Simulation summary

rhombohedral Bi$_2$Sb$_2$O$_3$ [R$\bar{3}$m, #166] was studied in r²SCAN+D3(BJ), where its mean density of states in a window of roughly ±0.2 eV centred on E$_F$ equals 0.127 states/eV per atom.

Within DFT (PBEsol), hexagonal NiCo$_6$Ge [P$\bar{6}$m2, #187] (-0.75% biaxial strain in the (0001) plane) is found to have a mean density of states in a window of roughly ±0.2 eV centred on E$_F$ of 1.154 states/eV per atom, a spin polarisation of the electronic states near the Fermi level of -67.29 %, a max. atomic spin moment m$_s$ of 1.486 μB, a strain energy of 1.734 meV/atom and a mean in-plane stress (negative in compression) of -3.613 GPa.

Within WC, NaTi2O4 [Imm2] is found to have a mean density of states in a window of roughly ±0.2 eV centred on E$_F$ of 0.173 states/eV per atom and an energy difference ΔE with respect to the Pnma phase of 103.5 meV/atom.

Within DFT (PBEsol), monoclinic LuZrFeGe$_2$ [C2/m, #12] is found to have a mean density of states in a window of roughly ±0.2 eV centred on E$_F$ of 0.675 states/eV per atom.